Calculated properties

PBEsol gives tetragonal YNi2Si2 (space group I4/mmm) (remark: not checked against measurements) a G/A (ballistic) across (001) of 0.827 ×10¹⁵ S/m², a G/A (ballistic) across (100) of 0.684 ×10¹⁵ S/m², a G/A (ballistic) across (110) of 0.656 ×10¹⁵ S/m², a G/A (ballistic) across (101) of 0.731 ×10¹⁵ S/m², a G/A (ballistic) across (111) of 0.685 ×10¹⁵ S/m² and a direction-averaged specific Sharvin conductance of 0.748 ×10¹⁵ S/m². LAK predicts that orthorhombic YNiIn2 (space group Cmcm) (r2SCAN-relaxed structure, a < c < b) has a G/A (ballistic) across (111) of 0.431 ×10¹⁵ S/m². PBEsol predicts that hexagonal Lu2Ni12As7 (space group P-6) (r2SCAN-optimized geometry) has a G/A (ballistic) across (0001) of 0.406 ×10¹⁵ S/m², a G/A (ballistic) across (10-10) of 0.176 ×10¹⁵ S/m², a G/A (ballistic) across (11-20) of 0.177 ×10¹⁵ S/m² and a G/A (ballistic) across (10-11) of 0.379 ×10¹⁵ S/m². r²SCAN + spin-orbit coupling gives hexagonal YRhIn (space group P-62m) (r2SCAN-optimized geometry) a G/A (ballistic) across (0001) of 0.475 ×10¹⁵ S/m², a G/A (ballistic) across (10-10) of 0.299 ×10¹⁵ S/m², a G/A (ballistic) across (11-20) of 0.303 ×10¹⁵ S/m² and a G/A (ballistic) across (10-11) of 0.470 ×10¹⁵ S/m².